First-principles data

- ordered NbPtS2Te0.5Se1.5 (P1, #1): GAM (remark: doubtful: it includes the strain energy of another functional's geometry) energy of mixing from NbPtS2Se2 and NbPtS2Te2 in the Cm structure -4.070 meV/atom